Crystal & Symmetry & Theory & Result \\
\hline
MnFe5Ge3 & P-31m & r²SCAN & Mn 3d PDOS per atom integrated over occupied states 5.7; Mn 3d-band center vs. E$_F$ (occupied states) -2.93 eV; Fe 3d PDOS per atom integrated over occupied states 6.9; Fe 3d-band center vs. E$_F$ (occupied states) -2.66 eV; Ge 4s PDOS per atom integrated over occupied states 1.5; Ge 4s-band center vs. E$_F$ (occupied states) -9.93 eV \\
orthorhombic Ni$_5$GaP$_2$ (nickel gallium phosphide) & Immm & r²SCAN & P 3p PDOS per atom integrated over occupied states 3.7; P 3p-band center vs. E$_F$ (occupied states) -5.33 eV \\
cubic La$_4$AsS$_3$ & Pm-3m & r2SCAN+rVV10 & La 5d PDOS per atom integrated over occupied states 2.0; La 4f PDOS per atom integrated over occupied states 0.2; La 4f-band center vs. E$_F$ (occupied states) -2.42 eV; As 4s PDOS per atom integrated over occupied states 1.4; As 4s-band center vs. E$_F$ (occupied states) -10.67 eV; As 4p PDOS per atom integrated over occupied states 3.7 \\
monoclinic C$_3$H$_4$CuN$_3$S & P2$_1$/c & r2SCAN+rVV10 & Cu 3d PDOS per atom integrated over occupied states 9.8; VBM-referenced center of mass of the occupied Cu 3d partial DOS -1.15 eV; C 2p PDOS per atom integrated over occupied states 2.4; VBM-referenced center of mass of the occupied C 2p partial DOS -7.15 eV; N 2p PDOS per atom integrated over occupied states 3.1; VBM-referenced center of mass of the occupied N 2p partial DOS -6.24 eV \\
ScCu4Zn8 & I4/mmm & r²SCAN & Sc 3d PDOS per atom integrated over occupied states 2.2; Sc 3d-band center vs. E$_F$ (occupied states) -1.68 eV; Cu 3d PDOS per atom integrated over occupied states 9.8; Cu 3d-band center vs. E$_F$ (occupied states) -3.44 eV; Zn 3d PDOS per atom integrated over occupied states 10; Zn 3d-band center vs. E$_F$ (occupied states) -7.59 eV \\
LaCoAl & Pbcm & r²SCAN & La 5d PDOS per atom integrated over occupied states 2.4; La 5d-band center vs. E$_F$ (occupied states) -1.95 eV; La 4f PDOS per atom integrated over occupied states 0.2; La 4f-band center vs. E$_F$ (occupied states) -1.26 eV; Co 3d PDOS per atom integrated over occupied states 7.9; Co 3d-band center vs. E$_F$ (occupied states) -1.56 eV \\
orthorhombic BaSrPbO$_4$ (barium strontium lead oxide) & Cmcm & r²SCAN & O 2p PDOS per atom integrated over occupied states 5.2; VBM-referenced center of mass of the occupied O 2p partial DOS -1.32 eV \\
LuFe6Sn6 & P6/mmm & r²SCAN & Lu 5d PDOS per atom integrated over occupied states 2.6; Lu 5d-band center vs. E$_F$ (occupied states) -3.10 eV; Lu 4f PDOS per atom integrated over occupied states 14; Lu 4f-band center vs. E$_F$ (occupied states) -5.40 eV; Fe 3d PDOS per atom integrated over occupied states 6.8; Fe 3d-band center vs. E$_F$ (occupied states) -2.92 eV \\
GdTiGe & P4/nmm & r²SCAN & Gd 5d PDOS per atom integrated over occupied states 2.2; Gd 5d-band center vs. E$_F$ (occupied states) -1.73 eV; Gd 4f PDOS per atom integrated over occupied states 7.0; Gd 4f-band center vs. E$_F$ (occupied states) -5.12 eV; Ti 3d PDOS per atom integrated over occupied states 2.8; Ti 3d-band center vs. E$_F$ (occupied states) -1.29 eV \\
monoclinic In$_6$Ga$_2$Bi intermetallic & C2/m & r²SCAN & Ga 4p PDOS per atom integrated over occupied states 2.1; Ga 4p-band center vs. E$_F$ (occupied states) -3.53 eV; Bi 6s PDOS per atom integrated over occupied states 1.8; Bi 6s-band center vs. E$_F$ (occupied states) -10.62 eV; Bi 6p PDOS per atom integrated over occupied states 2.9; Bi 6p-band center vs. E$_F$ (occupied states) -2.83 eV \\
orthorhombic C$_5$H$_5$CuN$_3$O$_5$ & Pnma & r2SCAN+rVV10 & N 2p PDOS per atom integrated over occupied states 2.7; VBM-referenced center of mass of the occupied N 2p partial DOS -6.03 eV; H 1s PDOS per atom integrated over occupied states 0.6; VBM-referenced center of mass of the occupied H 1s partial DOS -6.52 eV \\
WFe4Al5 & P4/mmm & r²SCAN & W 5d PDOS per atom integrated over occupied states 5.2; W 5d-band center vs. E$_F$ (occupied states) -3.37 eV; Fe 3d PDOS per atom integrated over occupied states 6.8; Fe 3d-band center vs. E$_F$ (occupied states) -2.88 eV; Al 3p PDOS per atom integrated over occupied states 2.4; Al 3p-band center vs. E$_F$ (occupied states) -4.44 eV \\